Calculated properties

When the (0 1 1) CaV4O10 surface (Pmm2) (terminated by O over O, O, V, V, half a layer of O and O) is calculated with r²SCAN, the work function is 5.66 eV.
We ran r²SCAN on the (0 0 1) La2NiRh2 surface (Cmce) (terminated by La over 2 Rh) and found that its work function is 2.17 eV.